Compound; Symmetry; Functional; Result
CsPt2Sc3Sn; I4/mmm; r²SCAN; volume per atom 26.3 Å³ per atom
CaLa2NiO6; P21/c; HSE; theoretical electronic band gap 3.26 eV
scheelite GeO4Zr; -; DD-r2SCANH with spin-orbit coupling; theoretical electronic band gap 6.68 eV
C9U4Zr5; I4/mmm; r²SCAN; "shear modulus of elasticity 112 GPa; E 285 GPa"